Calculated properties

1. chalcopyrite magnesium germanium diphosphide, As_P defect, 1 in 16: PBEsol theoretical largest energy gap near the Fermi level 1.268 eV, theoretical electronic gap between occupied and empty levels 1.268 eV [measured: undoped MgGeP2 (sphalerite, F-43m): band gap 2.0 eV]
2. La2W2O9 [P-1], Ta_W defect (5-fold site), 1 in 4: HSE12s (remark: doubtful) theoretical largest energy gap near the Fermi level 2.768 eV
3. MgCdTe2 [Pmc21], Bi_Mg defect, 1 in 8: DD-RSH-CAM (remark: doubtful: the result may have an error that comes from the set-up or the analysis) theoretical largest energy gap near the Fermi level 1.343 eV
4. Bi2SiO5 [Cmc21], Ge substituting for Si, 1 in 4: GW (G0W0@HSE06) theoretical largest energy gap near the Fermi level 4.443 eV, theoretical electronic gap between occupied and empty levels 4.443 eV
5. Sc2AlNbO7 [Cm], neutral V_O defect (site 2 of 5), 33-atom cell: r2SCAN theoretical largest energy gap near the Fermi level 2.918 eV, theoretical electronic gap between occupied and empty levels 1.553 eV
6. InAl2As3 [Cc]: HISS theoretical largest energy gap near the Fermi level 2.394 eV, theoretical electronic gap between occupied and empty levels 2.394 eV
7. strontium orthogermanate [P21/c], B_Ge defect, 1 in 4: LC-ωPBE (remark: doubtful) theoretical largest energy gap near the Fermi level 8.304 eV
8. MgCdZn2Te4 [I-42m]: HSE06 theoretical largest energy gap near the Fermi level 2.155 eV, theoretical electronic gap between occupied and empty levels 2.155 eV
9. aluminium tetraoxycarbide [Cmc21], Cl_C defect, 1 in 4: HSE06 theoretical largest energy gap near the Fermi level 1.451 eV, theoretical electronic gap between occupied and empty levels 1.364 eV, total spin moment per cell 1 μ_B, maximum spin magnetic moment on a single atom 0.052 μ_B
10. CaSc4NiO8 [R3m], F_O defect (next to 1 Ni and 3 Sc), 1 in 16: PBEsol (remark: doubtful) theoretical largest energy gap near the Fermi level 0.558 eV
11. beryllium diphosphide [C2/c], Mg_Be defect (site 2 of 2), 1 in 8: HSE06 theoretical largest energy gap near the Fermi level 1.428 eV, theoretical electronic gap between occupied and empty levels 1.428 eV
12. Hf2SnS4Se2 [P3m1], neutral Se_S defect (site 4 of 4), 36-atom cell: HSE06+D3(BJ) theoretical largest energy gap near the Fermi level 1.184 eV, theoretical electronic gap between occupied and empty levels 1.184 eV
13. CdHg2S2Se [C2], Cl_Se defect, 1 in 4: HSE06+D3(BJ) theoretical largest energy gap near the Fermi level 0.740 eV, theoretical electronic gap between occupied and empty levels 0.000 eV
14. CdHg3S4 [Pmn21]: r2SCAN+rVV10 theoretical largest energy gap near the Fermi level 0.226 eV, theoretical electronic gap between occupied and empty levels 0.226 eV
15. In7PAs4Sb2 [R3m], neutral As_In defect (site 3 of 7), 42-atom cell: HSE06 theoretical largest energy gap near the Fermi level 0.231 eV, theoretical electronic gap between occupied and empty levels 0.231 eV, total spin moment per cell 0.000 μ_B, maximum spin magnetic moment on a single atom 0.000 μ_B
16. Pb2HfTiO6 [Cm], neutral Pb_i defect, 30-atom cell: HSE06 (remark: doubtful: the cell, or its vacuum, may be too small for this result) theoretical largest energy gap near the Fermi level 1.205 eV, theoretical electronic gap between occupied and empty levels 0.000 eV